Crystal, Space group, System, Method, Calculated Eg [eV], experiment
HfTi3O8, P-4m2, -, PBE, 2.1, -
zinc-blende OZn, -, +0.8% uniaxial strain along [111], PBEsol, 0.5, "unstrained OZn (zinc blende, F-43m): band gap 3.27 eV"
GaTa, Cmmm, "+3% uniaxial strain along [010], other dimensions held", LDA, 0.0, -
CsTiCl3, P63/mmc, -1.5% biaxial strain in the (0001) plane, vdW-DF-cx, 0.0, -
2H-AuAlO2, P63/mmc, -, HSE06@PBE, 1.5, -
Al3NPSb, Cm, +1% uniaxial strain along [100], r2SCAN, 0.0, -
ordered In0.5Al0.5BN2, R3m, -, LAK, 1.2, -
Zn2Hg2S3Se, Pmm2, +0.8% uniaxial strain along [100], HSE06@PBE, 1.2, -
AsCaFe2P, I4mm, -2% uniaxial strain along [100], LDA, 0.0, -
CaIn2ZrO6, R32, -, HSE06@PBE, 4.2, -
ordered Ge0.5Si0.5C, P3m1, "+2% biaxial strain in the (0001) plane, other dimensions held", GW (G0W0@PBEsol), 2.5, -
ordered Sn0.5Ge0.5, P63/mmc, at 4 GPa, PBEsol, 0.0, -